When an O atom (neighbours Ga at 1.82 Å (which has 4 O), Zn at 1.95 Å (4 O), Ga at 1.96 Å (3 O); 3.04 Å from the defect) at an O vacancy (charge 0; the missing O was bonded to 1 In and 2 Ga; nearest metals Ga at 1.5 Å, In at 1.7 Å, Ga at 2.5 Å, Zn at 3.3 Å and In at 3.4 Å) in reduced-density amorphous InGaZnO4 (ρ = 5.53 g cm⁻³) is calculated with r2SCAN (remark: such values missed their lab check; a learned potential made the glass), the quadrupole coupling C_Q of ¹⁷O is 4.76 MHz and the field-gradient asymmetry η is 0.50.
When the reaction Si-N + HF → Si-F + H-N of one molecule with one Si-N bond in Hf2Si2O5N2 with an amorphous structure (at one 1.71 Å bond picked for a low transition state, with the attacked Si bonded to 1 O and 3 N, and the leaving N to 1 Si and 2 Hf at angles of 122° and 130° to the bond) is calculated with r2SCAN on r2SCAN+rVV10 geometries (remark: the same calculation in r2SCAN+rVV10 missed its lab check on reaction energies; a learned potential made the glass; the search is unsure in glasses with a metal; the molecule splits at another bond first; the attacked bond doesn't fully break), the reaction energy (from the free gas and the empty glass, negative if favourable) is -0.93 eV.
When the gas-phase unimolecular decomposition of the TaOF2 cation to TaF2 + O⁺ is calculated with ωB97M-V//ωB97X-D3(BJ) (remark: not checked against measurements; a ground state's spin is unsure), the dissociation energy at 0 K is 12.72 eV.
When H loss from Ta(NH2)Br2* to give Ta(NH)Br2* and H* on the N-terminated (10-11) facet of epsilon-TaN is calculated with harmonic transition-state theory on r2SCAN+rVV10//rev-vdW-DF2 (remark: the same calculation in rev-vdW-DF2 missed its lab check on barriers), the log10 of the forward rate constant in s⁻¹ (200 °C) is 4.1, the log10 of the forward rate constant in s⁻¹ (300 °C) is 5.6, the log10 of the forward rate constant in s⁻¹ (400 °C) is 6.7 and the log10 of the backward rate constant in s⁻¹ (300 °C, per site at unit coverages) is -8.5.
When the reaction Hf(NEtMe)4 → HfC12H32N4(H)* (in which the surface's O-H bond parts, with what it took from the surface in brackets; Hf(NEtMe)4 = tetrakis(ethylmethylamido)hafnium) at a full inhibitor layer of trimethoxy(propyl)silane (bound by Si(nPr)(OMe)3 + H* → SiC5H13O2* + CH4O; 2.5 per nm²) on amorphous HfO2 with 6.7 OH per nm² (1.19 nm² cell) is calculated with r2SCAN+rVV10 (remark: an unconfirmed saddle; one patch of a glass that a learned potential made), the reacting N-H distance at the transition state is 1.38 Å, the reacting O-H distance at the transition state is 1.27 Å and the reacting Hf-O distance at the transition state is 4.48 Å.
We ran r2SCAN+rVV10 on the band of the bend of OH bonded to Si (the 3rd highest in wavenumber of 3 such; 3 modes per cell) at the reacting site before the step Hf-O-H* + ZrCl4 → Hf-O-ZrCl3* + HCl (earlier: HfCl4 binds at O-H and loses Cl as HCl, then H2O replaces the grafted group's Cl with OH, releasing HCl (three times)) on α-cristobalite SiO2(101) with 4.9 single silanols per nm² (1.6 nm² cell) (remark: such values missed their lab check in r2SCAN+rVV10; less sure, as it couples to atoms that were held) and found that its harmonic wavenumber of the band's lowest mode is 880 cm-1, its harmonic wavenumber of the band's highest mode is 903 cm-1, its harmonic wavenumber (as seen by a field normal to the surface) is 898 cm-1 and its harmonic wavenumber (as seen by a field parallel to the surface) is 892 cm-1.
We ran optB88-vdW//r2SCAN+rVV10 on the reaction Hf(NMe2)4 → C8H23HfN4* + H* (by C-H scission; Hf(NMe2)4 = tetrakis(dimethylamido)hafnium) on CoSi2(111) terminating in a Si-Co-Si sandwich layer, without adsorbates (surface cell area 1.10 nm²) (remark: r2SCAN+rVV10 missed its lab check on barriers) and found that its activation barrier (from the adsorbed state) is 1.29 eV and its transition-state energy (relative to the separated reactants) is -1.78 eV.
When the surface reaction CH3C(C)CHC(CH3)CHO* + O* ⟶ CH3C(C)CC(CH3)CHO* + OH* on the Ru(10-11) slab is calculated with r2SCAN+rVV10//rev-vdW-DF2 (remark: the same calculation in rev-vdW-DF2 missed its lab check), the activation barrier from the separately adsorbed reactants is 2.06 eV.
When the reaction Cl* + H* → HCl(g) (recombinative desorption) at neighbouring atoms of two dimers in one row (Ge-Cl and Ge-H) on otherwise clean Si(001)-2×1, with its top two layers of Ge (2.36 nm² supercell) is calculated with transition-state theory on RPBE//r2SCAN+rVV10 (remark: r2SCAN+rVV10 missed its lab check on barriers; a state with two lone dangling bonds may have a lower, spin-polarized form; the products lie above the transition state), the log10 of the rate constant of crossing the barrier in s⁻¹ (400 °C) is 5.1, the log10 of the rate constant of crossing the barrier in s⁻¹ (600 °C) is 6.9, the log10 of the rate constant of crossing the barrier in s⁻¹ (800 °C) is 8.0 and the log10 of the rate constant of crossing the barrier in s⁻¹ (1000 °C) is 8.8.
We ran transition-state theory on HSE06-D3(BJ)//r2SCAN+rVV10 (no better than guessing on published processes) on the initial uptake of SiH3Cl with no inhibitor on (2×1)-reconstructed Si(100) with each dimer atom capped by a single H compared with amorphous SiO2 bearing 4.1 OH/nm² (10 Pa precursor partial pressure) (remark: r2SCAN+rVV10 missed its lab check on sticking probabilities; first steps on ideal surfaces, not a film's selectivity; one patch of a glass that a learned potential made; the slab has a lower form; this approach missed its lab check on selectivity) and found that its log10 of the uptake rate on H-terminated Si over that on SiO2 (400 °C) is -5.7, its log10 of the uptake rate on H-terminated Si over that on SiO2 (500 °C) is -4.7 and its log10 of the uptake rate on H-terminated Si over that on SiO2 (600 °C) is -4.0.
We ran LC-ωPBE-D3(BJ)/SMD//B3LYP-D4 on H3PO4-induced splitting of InCl2(H2O)-SbH2 (InSb model cluster) at its In–Sb bond under aqueous conditions (extra explicit waters: 3, etchant: 1 M, path: new group binds to the metal first) (remark: this method missed its lab check; the metal has fewer neighbors than in many solids, so may react far more easily than its film; the metal may hold too few waters; ωB97M-V's barriers on metals are below measured ones) and found that its Gibbs energy barrier at 25 °C (largest rise from the reactants or any minimum reached first) is 84.6 kJ/mol and its log10 of the Eyring rate per bond in s⁻¹ (25 °C, 1 mol/L of etchant) is -2.0.
We ran transition-state theory on optB88-vdW//r2SCAN+rVV10 on the reaction Ru(tmm)(CO)3 → Ru(tmm)(CO)2* + CO (Ru(tmm)(CO)3 = tricarbonyl(trimethylenemethane)ruthenium) at a full inhibitor layer of acetic acid (bound by AcOH + NH2* → C2H3O2* + NH3; 4.3 per nm²) on amorphous Si3N4, surface groups: 4.3 NH2/nm² + 4.3 NH/nm² (supercell area 1.16 nm², p_gas = 10 Pa) (remark: not checked against measurements; a spectator ligand has slipped on or left its metal; from a constrained structure, not a true saddle; its edge-sharing tetrahedra may be unusually reactive; one patch of a glass that a learned potential made; the constraint may raise the top; the slab has a lower form; the true top may be higher; with estimated vibrations) and found that its log10 of the rate constant of the reaction from the adsorbed state in s⁻¹ (250 °C) is -8.9.
We ran transition-state theory on r2SCAN+rVV10 on one Kr atom in phosphosilicate glass with one P to eight Si (modelled as Si32P4O74) (remark: not checked against measurements; the glass is a bond-switching model; uncertain by an order of magnitude or more; a real film may be far more permeable; in some cells the gas only turns or shifts at the saddle, or counted from a lower form of the glass) and found that its log10 of the permeability in mol/(m s Pa) (dilute gas, 25 °C, median over 5 cells) is -40.0, its log10 of the permeability in mol/(m s Pa) (dilute gas, 200 °C, median over 5 cells) is -30.5, its log10 of the permeability in mol/(m s Pa) (dilute gas, 400 °C, median over 5 cells) is -25.7 and its log10 of the permeability in mol/(m s Pa) (dilute gas, 900 °C, median over 5 cells) is -20.8.
When the reaction [C5H4N]* + Hf(NEtMe)4 → NEtMe* + [C5H4N]Hf(NEtMe)3* (Hf(NEtMe)4 = tetrakis(ethylmethylamido)hafnium) at a full inhibitor layer of pyridine (bound by pyridine → C5H4N* + ½ H2; 4.7 per nm²) on clean copper (111) surface (supercell area 1.48 nm², p_gas = 10 Pa) is calculated with transition-state theory on rev-vdW-DF2//r2SCAN+rVV10 (remark: not checked against measurements; a surface atom is drawn up, over an unknown barrier; from a constrained structure, not a true saddle; with estimated vibrations), the log10 of the rate constant of the reaction from the adsorbed state in s⁻¹ (250 °C) is -23.1.
We ran scalar-relativistic r2SCAN on the carbon–thallium neutral-atom pair in isolation (lowest state found, referenced to the free atoms) (remark: not checked against measurements; lacks spin-orbit coupling, which matters here) and found that its interaction energy (0.8 Å apart) is 153.3 eV, its interaction energy (0.9 Å apart) is 93.85 eV, its interaction energy (1 Å apart) is 58.45 eV, its interaction energy (1.1 Å apart) is 36.50 eV, its interaction energy (1.2 Å apart) is 22.52 eV and its interaction energy (1.3 Å apart) is 13.49 eV.
We ran r2SCAN+rVV10 on the reaction Si-C + NH3 → Si-NH2 + H-C of one molecule with one Si-C bond in amorphous SiBCN with 8% H (modelled as Si28B24N54C8H10) (at one 1.81 Å bond picked as typical, with the attacked Si bonded to 2 N and 2 C, and the leaving C to 2 B and 2 Si at angles of 81°, 104° and 132° to the bond, with the molecule beside it, before it reacts) (remark: the glass is a bond-switching model) and found that its Bader charge of the attacked Si is 2.94 e, its Bader charge of the leaving C is -2.72 e, its Bader charge of the molecule's N is -1.22 e and its Bader charge of the transferred H is 0.43 e.